DFT results

HfO₂/SiO₂ stack on Si(110), Si dangling bond (backed by three Si, a centre of the Pb family) near the interface, 0.6 Å into the Si from interface 4, the lower (110) face of Si against SiO2, total charge 0, reaction: Si• + H2 → Si-H + H by LC-ωPBE + transition-state theory with a kT/h prefactor (remark: one path at one site in one model; the released atom ends up bonded, not free; the same calculation in HSE06 missed its lab check) -> log10 of the zero-point-corrected forward rate per second (at 125 °C) -2.0, log10 of the zero-point-corrected forward rate per second (at 400 °C) 4.3, log10 of the zero-point-corrected reverse rate per second (at 125 °C) -2.9, log10 of the zero-point-corrected reverse rate per second (at 400 °C) 3.8
regular Ge-Ge bond near the GeO₂/Ge(001) interface (model 2), 0.0 Å into the Ge from interface 1, total charge 0, reaction: Ge-Ge + H2 → Ge-H + H-Ge by HISS + transition-state theory with a kT/h prefactor (remark: one path at one site in one model; not checked against measurements) -> log10 of the zero-point-corrected forward rate per second (at 125 °C) -17.4, log10 of the zero-point-corrected forward rate per second (at 400 °C) -4.8, log10 of the zero-point-corrected reverse rate per second (at 125 °C) -10.5, log10 of the zero-point-corrected reverse rate per second (at 400 °C) -0.7
a regular In-O bond near the interface of Al2O3 on cation-terminated In0.5Ga0.5As(001), 0.5 Å into the amorphous Al2O3 from interface 1, the upper cation-terminated (001) face of In0.5Ga0.5As against Al2O3, total charge 0, reaction: among the atoms of In-O + H2, a step that breaks As-In, As-In, Ga-O, In-O and H-H and forms In-O, In-O, Ga-H and O-H by HISS + transition-state theory with a kT/h prefactor (remark: one path at one site in one model; a more direct path may be much lower; not checked against measurements) -> log10 of the zero-point-corrected forward rate per second (at 125 °C) 5.1, log10 of the zero-point-corrected forward rate per second (at 400 °C) 8.5